First-principles data

When gaseous GaCl(NMe2)2 (name: chlorobis(dimethylamido)gallium) is calculated with ωB97M-V without VV10//ωB97X-D3(BJ) (remark: not checked against measurements), the rotationally averaged electronic polarisability in the static limit is 16.6 Å^3.